{"formula": "CuSiAsTe", "sg": "R3m", "xc": "DFT (r2SCAN)", "formation energy [eV/atom]": 0.0}
{"formula": "SrNa2Se2", "sg": "P-3m1", "xc": "WC", "remark": "doubtful: it includes the strain energy of another functional's geometry", "formation energy [eV/atom]": -1.5}
{"formula": "SiGeS4", "sg": "P2_1", "xc": "rVV10", "formation energy [eV/atom]": -0.6}
{"formula": "SrBaO8", "sg": "P2/m", "case": "1:1 superlattice", "xc": "DFT-PBEsol", "formation energy [eV/atom]": -1.0}
{"formula": "GaAlTe3", "sg": "Imm2", "case": "1:1 superlattice", "xc": "PET-OMat-S (machine-learned potential)", "formation energy [eV/atom]": -0.4}
{"formula": "Sc4As2BiSb", "sg": "R-3m", "case": "1 + 1 superlattice", "xc": "DFT (r2SCAN)", "formation energy [eV/atom]": -1.3}
{"formula": "rutile CuF2", "sg": "P4_2/mnm", "xc": "vdW-DF-cx", "remark": "doubtful: it includes the strain energy of another functional's geometry", "formation energy [eV/atom]": -1.5, "experimental value": "CuF2 (P21/c): formation enthalpy -128.8 kcal/mol (single crystal, 298.15 K, fluorine combustion calorimetry)"}
{"formula": "Nb5Ag", "sg": "Cmmm", "xc": "DFT (r2SCAN)", "formation energy [eV/atom]": 0.1}
{"formula": "CoRhPtW", "sg": "Ama2", "case": "1:1 superlattice", "xc": "rev-vdW-DF2", "remark": "doubtful: it includes the strain energy of another functional's geometry", "formation energy [eV/atom]": -0.2}
{"formula": "Sb2As5P5", "sg": "Pm", "case": "1:1 superlattice", "xc": "DFT-PBEsol", "formation energy [eV/atom]": 0.1}
{"formula": "Mo2TiTaNb3", "sg": "R3m", "case": "1:1 superlattice", "xc": "DFT (r2SCAN)", "formation energy [eV/atom]": -0.1}
{"formula": "CrVMoTaC2", "sg": "Pm", "case": "1:1 superlattice", "xc": "DFT-PBEsol", "formation energy [eV/atom]": -0.4}